DFT results

1. ordered In₀.₅Ga₀.₅N (P4̄m2), +0.5% equibiaxial strain in (001): r²SCAN+D4 lowest optical phonon at the zone centre (negative if imaginary) 152.4 cm⁻¹
2. Cd5Zn3SSe7 (R3m), -3.6% biaxial strain in the (0001) plane: Stillinger-Weber (force field) volume 24.1 Å³ per atom
3. CdAl2Se4 (Fd-3m): DFT (PBEsol) mean electron effective mass 0.09 electron masses
4. LiGaSiO₄ (C2/m): DFT (r2SCAN) formation energy -2.51 eV per atom